[PBE0-D3(BJ)/SMD//B3LYP-D4 with 12 explicit outer waters] the aqueous equilibrium [Ge(C6H4O2)2(H2O)2] ⇌ [Ge(C6H4O2)2(OH)(H2O)]⁻ + H⁺, ligand, in any protonation state: catecholate (remark: the same calculation in ωB97M-V/SMD missed its lab check; the method's mean absolute error on like measurements is 2.2 log units): pKa at 25 °C = 1.1
[PBE0-D3(BJ)/SMD//B3LYP-D4 with 12 explicit outer waters] formation of neutral [ScCl2(OH)(H2O)3] plus H2O and H⁺ from the [ScCl2(H2O)5]⁺ cation in water (remark: the same calculation in ωB97M-V/SMD missed its lab check; the method's mean absolute error on like measurements is 2.2 log units; a species may have a lower form): pKa at 25 °C = 1.9
[PBE0-D3(BJ)/SMD//B3LYP-D4 with no outer waters and a literature proton hydration energy] acid dissociation [Hf(C6H4O2)(H2O)6]²⁺ ⇌ [Hf(C6H4O2)(OH)(H2O)4]⁺ + H2O + H⁺ in water, ligand, in any protonation state: catecholate (remark: the same calculation in ωB97M-V/SMD missed its lab check; the method's mean absolute error on like measurements is 4.1 log units): pKa at 25 °C = -2.9
[r2SCAN-D4/SMD//B3LYP-D4 with 12 explicit outer waters] formation of neutral [Cu(NO3)(OH)(H2O)3] plus H2O and H⁺ from the [Cu(NO3)(H2O)5]⁺ cation in water, ligand, in any protonation state: nitrate (remark: the same calculation in ωB97M-V/SMD missed its lab check; the method's mean absolute error on like measurements is 2.6 log units): pKa at 25 °C = 1.7
[ωB97M-V/SMD//B3LYP-D4 with 12 explicit outer waters] formation of neutral [La(C2O4)(OH)(H2O)5] and H⁺ from the [La(C2O4)(H2O)6]⁺ cation in water, ligand, in any protonation state: oxalate (remark: this method missed its lab check; the method's mean absolute error on like measurements is 1.6 log units): pKa at 25 °C = 9.4, standard Gibbs energy of reaction at 25 °C = 53.9 kJ/mol
[ωB97M-V/SMD//B3LYP-D4 with no outer waters and a literature proton hydration energy] formation of neutral [VO(C6H6O7)(OH)(H2O)] and H⁺ from the [VO(C6H7O7)(OH)(H2O)]⁺ cation in water, ligand, in any protonation state: citrate (remark: this method missed its lab check; the method's mean absolute error on like measurements is 4.1 log units): pKa at 25 °C = -7.3, standard Gibbs energy of reaction at 25 °C = -41.6 kJ/mol
[PBE0-D3(BJ)/SMD//B3LYP-D4 with 12 explicit outer waters] the aqueous equilibrium [Ti(C6H7O7)(OH)(H2O)3]²⁺ ⇌ [Ti(C6H6O7)(OH)(H2O)2]⁺ + H2O + H⁺, ligand, in any protonation state: citrate (remark: the same calculation in ωB97M-V/SMD missed its lab check; the method's mean absolute error on like measurements is 2.2 log units): pKa at 25 °C = -5.4
[PBE0-D3(BJ)/SMD//B3LYP-D4 with 12 explicit outer waters] the aqueous equilibrium [CeF3(H2O)4] ⇌ [CeF3(OH)(H2O)3]⁻ + H⁺ (remark: the same calculation in ωB97M-V/SMD missed its lab check; the method's mean absolute error on like measurements is 2.2 log units): pKa at 25 °C = 12.1
[ωB97M-V/C-PCM//B3LYP-D4 with no outer waters and a literature proton hydration energy] ionization equilibrium [Ru(SO4)2(H2O)4]⁻ ⇌ H⁺ + [Ru(SO4)2(OH)(H2O)3]²⁻ in water, ligand, in any protonation state: sulfate (remark: the same calculation in ωB97M-V/SMD missed its lab check): pKa at 25 °C = 1.3
[PBE0-D3(BJ)/SMD//B3LYP-D4 with 12 explicit outer waters] ionization equilibrium [Au(SO4)(H2O)]⁻ ⇌ H⁺ + [Au(SO4)(OH)]²⁻ in water, ligand, in any protonation state: sulfate (remark: the same calculation in ωB97M-V/SMD missed its lab check; the method's mean absolute error on like measurements is 2.2 log units): pKa at 25 °C = 7.5
[r2SCAN-D4/SMD//B3LYP-D4 with no outer waters and a literature proton hydration energy] formation of neutral [Sn(C3H2O4)(H2O)2] plus H2O and H⁺ from the [Sn(C3H3O4)(H2O)3]⁺ cation in water, ligand, in any protonation state: malonate (remark: the same calculation in ωB97M-V/SMD missed its lab check; the method's mean absolute error on like measurements is 4.0 log units): pKa at 25 °C = -1.4
[DLPNO-CCSD(T)/CBS//B3LYP-D4 plus ωB97M-V/SMD solvation with no outer waters and a literature proton hydration energy] formation of the [B(C2O4)(OH)2]⁻ anion by H⁺ release from aqueous [B(C2O4)(OH)(H2O)], ligand, in any protonation state: oxalate (remark: the same calculation in ωB97M-V/SMD missed its lab check; the method's mean absolute error on like measurements is 4.4 log units): pKa at 25 °C = -5.2
[PBE0-D3(BJ)/SMD//B3LYP-D4 with 12 explicit outer waters] acid dissociation [Sn(NH3)(H2O)4]²⁺ ⇌ [Sn(NH3)(OH)(H2O)2]⁺ + H2O + H⁺ in water (remark: the same calculation in ωB97M-V/SMD missed its lab check; the method's mean absolute error on like measurements is 2.2 log units): pKa at 25 °C = 0.4
[PBE0-D3(BJ)/SMD//B3LYP-D4 with 12 explicit outer waters] formation of neutral [Cr(C2O4)(OH)(H2O)3] and H⁺ from the [Cr(C2O4)(H2O)4]⁺ cation in water, ligand, in any protonation state: oxalate (remark: the same calculation in ωB97M-V/SMD missed its lab check; the method's mean absolute error on like measurements is 2.2 log units): pKa at 25 °C = 3.8
[r2SCAN-D4/SMD//B3LYP-D4 with no outer waters and a literature proton hydration energy] acid dissociation [Bi(NO3)(H2O)7]²⁺ ⇌ [Bi(NO3)(OH)(H2O)5]⁺ + H2O + H⁺ in water, ligand, in any protonation state: nitrate (remark: the same calculation in ωB97M-V/SMD missed its lab check; the method's mean absolute error on like measurements is 4.0 log units): pKa at 25 °C = 0.4
[LC-ωPBE-D3(BJ)/SMD//B3LYP-D4 with no outer waters and a literature proton hydration energy] the aqueous equilibrium [Ag(C2H3O2)(H2O)2] ⇌ [Ag(C2H3O2)(OH)]⁻ + H2O + H⁺, ligand, in any protonation state: acetate (remark: the same calculation in ωB97M-V/SMD missed its lab check; the method's mean absolute error on like measurements is 4.1 log units): pKa at 25 °C = 11.4
[r2SCAN-D4/SMD//B3LYP-D4 with no outer waters and a literature proton hydration energy] the aqueous equilibrium [As(C2O4)(OH)] + H2O ⇌ [As(C2O4)(OH)2]⁻ + H⁺, ligand, in any protonation state: oxalate (remark: the same calculation in ωB97M-V/SMD missed its lab check; the method's mean absolute error on like measurements is 4.0 log units): pKa at 25 °C = 2.0
[DLPNO-CCSD(T)/CBS//B3LYP-D4 plus ωB97M-V/SMD solvation with no outer waters and a literature proton hydration energy] acid dissociation [Cd(C2H8N2)(H2O)4]²⁺ ⇌ [Cd(C2H8N2)(OH)(H2O)2]⁺ + H2O + H⁺ in water, ligand, in any protonation state: ethylenediamine (remark: the same calculation in ωB97M-V/SMD missed its lab check; the method's mean absolute error on like measurements is 4.4 log units): pKa at 25 °C = 9.8
[ωB97M-V/SMD//B3LYP-D4 with 12 explicit outer waters plus a DLPNO-CCSD(T) correction found without them] the aqueous equilibrium [Ag(C2H8N2)(H2O)2]⁺ ⇌ [Ag(C2H8N2)(OH)] + H2O + H⁺, ligand, in any protonation state: ethylenediamine (remark: the same calculation in ωB97M-V/SMD missed its lab check; the method's mean absolute error on like measurements is 1.9 log units): pKa at 25 °C = 9.7
[PBE0-D3(BJ)/SMD//B3LYP-D4 with no outer waters and a literature proton hydration energy] the aqueous equilibrium [Mn(C2H3O2)(H2O)4]⁺ + H2O ⇌ [Mn(C2H3O2)(OH)(H2O)4] + H⁺, ligand, in any protonation state: acetate (remark: the same calculation in ωB97M-V/SMD missed its lab check; the method's mean absolute error on like measurements is 4.1 log units): pKa at 25 °C = 14.3
[ωB97M-V/SMD//B3LYP-D4 with no outer waters and a literature proton hydration energy] acid–base equilibrium [Ce(C4H5O6)(H2O)6]³⁺ ⇌ H⁺ + [Ce(C4H4O6)(H2O)6]²⁺ in aqueous medium, ligand, in any protonation state: L-tartrate (remark: this method missed its lab check; the method's mean absolute error on like measurements is 4.1 log units): pKa at 25 °C = -5.4, standard Gibbs energy of reaction at 25 °C = -31.1 kJ/mol
[PBE0-D3(BJ)/SMD//B3LYP-D4 with 12 explicit outer waters] ionization equilibrium [Sr(C6H5O7)(H2O)5]⁻ ⇌ H⁺ + [Sr(C6H5O7)(OH)(H2O)4]²⁻ in water, ligand, in any protonation state: citrate (remark: the same calculation in ωB97M-V/SMD missed its lab check; the method's mean absolute error on like measurements is 2.2 log units): pKa at 25 °C = 14.9
[ωB97M-V/SMD//B3LYP-D4 with 12 explicit outer waters plus a DLPNO-CCSD(T) correction found without them] the aqueous equilibrium [Sn(C2H6O7P2)(OH)(H2O)]⁻ ⇌ [Sn(C2H4O7P2)(H2O)2]²⁻ + H⁺, ligand, in any protonation state: 1-hydroxyethane-1,1-diphosphonate (remark: the same calculation in ωB97M-V/SMD missed its lab check; the method's mean absolute error on like measurements is 1.9 log units): pKa at 25 °C = -0.5
[ωB97M-V/SMD//B3LYP-D4 with 12 explicit outer waters] formation of neutral [Fe(C2H3O2)(OH)(H2O)4] and H⁺ from the [Fe(C2H3O2)(H2O)5]⁺ cation in water, ligand, in any protonation state: acetate (remark: this method missed its lab check; the method's mean absolute error on like measurements is 1.6 log units; a structure keeps a stray imaginary mode): pKa at 25 °C = 9.1, standard Gibbs energy of reaction at 25 °C = 52.2 kJ/mol